compound; system; theory; remark; result
otherwise H-saturated Si(001)(2×1); reaction SiHCl3(g) → SiHCl2* + Cl* (dissociative adsorption) at neighbouring atoms of two dimers in one row (bare Ge and bare Ge), slab model with a 2.36 nm² lateral cell; RPBE//r2SCAN+rVV10; r2SCAN+rVV10 missed its lab check on barriers; "activation barrier (from the adsorbed state) 0.28 eV; transition-state energy (relative to the separated reactants) 0.53 eV; reverse barrier 1.65 eV; overall barrier (largest rise from any state to a later one) 0.53 eV"
Si(100)-2×1 covered by OH and H (one each per dimer), same-side OH arrangement along the dimer row; "reaction O-H* + O-Hf(NEtMe)3* → (O)2Hf(NEtMe)2* + HNEtMe (later ligand exchange; following O-H* + Hf(NEtMe)4 → O-Hf(NEtMe)3* + HNEtMe; the grafted Hf is bonded to one O of the surface), slab model with a 1.18 nm² lateral cell"; RPBE//r2SCAN+rVV10; "r2SCAN+rVV10 missed its lab check on barriers; may be largely strain"; "activation barrier 0.32 eV; reverse barrier (from the adsorbed products) 1.05 eV; overall barrier (largest rise from any state to a later one, desorption included) 0.32 eV"
α-cristobalite SiO2(101) with 4.9 single silanols per nm²; "reaction O-SiMe3* + MoO2Cl2 → O-MoO2Cl* + SiMe3Cl (inhibitor's displacement; following O-H* + SiMe3(NMe2) → O-SiMe3* + HNMe2; the grafted Si is bonded to one O of the surface), 1.63 nm² cell"; rev-vdW-DF2//r2SCAN+rVV10; not checked against measurements; "activation barrier (from the adsorbed state) 1.95 eV; transition-state energy (relative to the separated reactants) 1.42 eV; reverse barrier (from the adsorbed products) 1.67 eV; overall barrier (largest rise from any state to a later one, desorption included) 1.95 eV"
amorphous InGaZnO₄ surface with an OH density of 6.9 nm⁻²; "reaction O-W(NtBu)2(NMe2)* + H2O → O-W(NtBu)2(OH)* + HNMe2 (co-reactant's ligand exchange; following O-H* + W(NtBu)2(NMe2)2 → O-W(NtBu)2(NMe2)* + HNMe2; the grafted W is bonded to one O and one OH of the surface), slab model with a 1.16 nm² lateral cell"; ωB97M-V//r2SCAN+rVV10; "r2SCAN+rVV10 missed its lab check on barriers; a higher saddle may lie on the way; one patch of a glass that a learned potential made"; "activation barrier (from the adsorbed state) 1.20 eV; transition-state energy (relative to the separated reactants) 0.26 eV; reverse barrier (from the adsorbed products) 0.75 eV"
clean (010)-oriented α-MoO₃ slab; ligand transfer O* + SO2Cl2 → O-SO2Cl* + Cl*, which hands Cl to a top Mo atom (originally bonded to 6 O), periodic surface cell, 1.29 nm² in area; RPBE//r2SCAN+rVV10; "not checked against measurements; a lower path may exist; the slab may be too thin"; "activation barrier (from the adsorbed state) 2.89 eV; transition-state energy (relative to the separated reactants) 3.23 eV; reverse barrier 1.58 eV; overall barrier (largest rise from any state to a later one) 3.23 eV"
otherwise clean Si(001)-2×1, with one P atom as the first atom's partner in its dimer; reaction H* + H* → H2(g) (recombinative desorption) at neighbouring atoms of two dimers in one row (Si-H and Si-H), 2.36 nm² cell; r2SCAN+rVV10; "this method missed its lab check on barriers; a bare dimer is flat rather than buckled in some state"; "activation barrier 2.26 eV; reverse barrier (from the adsorbed products) 0.12 eV"
Si(001)-(2×1), otherwise clean, 1 subsurface C atom under the site; "reaction SiH2* → SiH* + H* (decomposition of an adsorbed fragment; the group's H moves to a surface Si atom that is bonded to its site) bridging neighbouring atoms of two dimers in one row (Si and Si), slab model with a 2.36 nm² lateral cell"; r2SCAN+rVV10; "this method missed its lab check on barriers; a state with two lone dangling bonds may have a lower, spin-polarized form"; "activation barrier 0.66 eV; reverse barrier 0.75 eV"
amorphous Si₂N₂O slab bearing NH₂ (1.7 nm⁻²), OH (3.4 nm⁻²) and NH (3.4 nm⁻²); reaction O-H* + HfCp(NMe2)3 → O-Hf(C5H5)(NMe2)2* + HNMe2 (HfCp(NMe2)3 = (cyclopentadienyl)tris(dimethylamido)hafnium), 1.18 nm² of surface per supercell; rev-vdW-DF2//r2SCAN+rVV10; "r2SCAN+rVV10 missed its lab check on barriers; its edge-sharing tetrahedra may be unusually reactive; one patch of a glass that a learned potential made; the slab has a lower form"; "activation barrier (from the adsorbed state) 0.08 eV; transition-state energy (relative to the separated reactants) -0.79 eV"